At the vdW-DF-cx level, Ag2PbO2 (silver plumbite) in C2/c (-1.5% isotropic strain within the (001) plane) (remark: doubtful: it relaxed to a cell whose proportions differ from the given one's by over 8%) shows a mean electron effective mass of 0.41 electron masses.
At the GFN1-xTB (tight binding) level, titanium dioxide(B) (+1.2% [001] uniaxial strain) (remark: doubtful) shows a mean electron effective mass of 2.43 electron masses. As measured, unstrained TiO2 (anatase, I41/amd) has an electron mass of 1 m_e (single crystal).
At the BLYP level, a sheet of SnBiSbTe4 shows a mean electron effective mass of 0.11 electron masses.
At the LDA level, marcasite-type ruthenium diphosphide in Pnnm (+1% [100] uniaxial strain) shows a mean electron effective mass of 0.63 electron masses.
At the GGA-PBE level, InN5Sc2Y2 in R-3m shows a mean electron effective mass of 0.32 electron masses.
At the SCAN level, Ge2LiN3 in Cmc2_1 shows a mean electron effective mass of 0.31 electron masses.
According to GGA-PBEsol, Mg6ZnO7 in R-3m (-0.75% biaxial strain in the (10-10) plane) has a mean electron effective mass of 0.43 electron masses.
At the rev-vdW-DF2 level, ordered MoSe1.25S0.75 in Cm (+1% [010] uniaxial strain) (remark: doubtful) shows a mean electron effective mass of 0.66 electron masses.